Mg-Hf co-doped h-BN-like AlN (16.7% Mg, 16.7% Hf of cation sites), constrained to be planar (Al32Mg8Hf8N48 SQS supercell, one configuration, coherent with wurtzite (0001) at +3% biaxial strain) was studied in r2SCAN+rVV10 (remark: not checked against measurements), where its relative energy (wurtzite film = 0) equals 83.3 meV per formula unit.